Calculated properties

[r²SCANh] In₅GaSb₃As₃ [Cm, #8] (remark: doubtful: it includes the strain energy of another functional's geometry): E_mix (ref. In₅GaAs₆ and In₅GaSb₆, both Cm) = 17.92 meV atom⁻¹